* Ge3Sn (P21/m), biaxially strained by +1.6% in the (001) plane, cell otherwise fixed: DFT-LDA DOS within ~0.2 eV of E_F 0.099 states/eV per atom, energy relative to the unstrained structure 5.649 meV/atom, average in-plane stress (σ_xx + σ_yy)/2 (tensile > 0) 2.230 GPa
* Co5Ge2Si3 (P4/mmm): GGA-PBE DOS within ~0.2 eV of E_F 0.595 states/eV per atom, spin polarization P close to the Fermi level -26.87 %, largest local magnetic moment (spin contribution) 0.666 μB
* Al5BN6 (R3), -0.5% biaxial strain in the (0001) plane: GGA-PBEsol hole effective mass (harmonic mean over directions) 0.679 m_0, energy relative to the unstrained structure 0.788 meV/atom, average in-plane stress (σ_xx + σ_yy)/2 (tensile > 0) -2.511 GPa
* GeSe2Sn, free-standing 2D crystal, +2% uniaxial strain along the shortest lattice vector: GGA-PBE (remark: doubtful) EA 3.7 eV
* α-Mg: r²SCAN lattice parameter a 3.174 angstrom, unit-cell parameter c 5.141 angstrom, density 1.800 g/cm³, mean distance to the closest neighbouring atom 3.157 angstrom, min. Mg–1NN distance 3.157 angstrom, longest center-to-vertex distance in the Mg coordination polyhedron 3.174 angstrom; vs observed: a = 3.2 Å (hcp), density = 1.74 g/cm³ (HCP, 298 K)
* BaBiReSb (I4/mmm): GGA-PBE (remark: doubtful) DOS within ~0.2 eV of E_F 0.661 states/eV per atom
* B2 MoW: optB88-vdW DOS within ~0.2 eV of E_F 0.512 states/eV per atom
* GeNi4Si3Ti4 (Pm), sheared by +4.5% between the [010] and [001] axes: MACE-MPA-0 (machine-learned potential) energy relative to the unstrained structure 8.602 meV/atom, tangential stress 4.532 GPa